DFT results

Formula  Symmetry  Method  Result
orthorhombic CuCrF8  No. 63  r²SCAN+U+rVV10  V/N 13.9 Å3/atom
monoclinic La2AgO4  No. 14  DFT-r2SCAN  enthalpy of formation -2.55 eV/atom
ScAg3GaBi3  Cm  r²SCAN+rVV10  V/N 24.1 Å3/atom
orthorhombic MoCrGe4  No. 22  DFT-PBEsol  magnetic moment per atom 0.00 Bohr magnetons per atom